Calculated properties

| formula | symmetry | case | method | remark | result |
|---|---|---|---|---|---|
| MgSc2Br6 | C2/m | neutral missing scandium atom, 27-atom supercell | DFT-LDA | - | average DOS within approximately ±0.4 eV of the Fermi level 0.447 states/eV per atom |
| RbKCd2As2 | P-3m1 | (11-20) face, 9.0 Å thick | HSE06 hybrid DFT | - | ionization potential (IP) 4.11 eV |
| CsHO | Pnma | (100) surface, 4.4 Å film | DFT-LDA | doubtful: it includes the strain energy of another functional's geometry | surface energy per unit area 0.22 J/m^2 |
| Zr5Ti3N8 | P2/m | - | MGGAC | - | average DOS within approximately ±0.4 eV of the Fermi level 0.369 states/eV per atom |
| HfZr3P4 | P3m1 | neutral missing phosphorus atom (site 2 of 4), supercell size: 32 atoms, reference: pure elements | r2SCAN+D3(BJ) | - | defect formation enthalpy ΔHf 4.23 eV |
| MgBiO3 | R3 | magnesium-site sodium (site 2 of 2), 1 of 8 replaced | HSE06 hybrid DFT | - | computed electronic gap between occupied and empty levels 1.093 eV; total magnetic moment per cell 1 μ_B; maximum local spin moment 0.185 μ_B |
| La2PdGa | P4/mmm | (110) surface, 10.3 Å film | HSE06 hybrid DFT | - | WF 2.71 eV |
| LaYCu2 | Fm-3m | (110) face, 7.5 Å thick | r2SCAN meta-GGA | - | average nearest-neighbor distance ⟨dNN⟩ 2.923 Å; slab thickness d between the centres of the outermost atoms 5.237 Å; minimum atomic pair distance r_min 2.830 Å |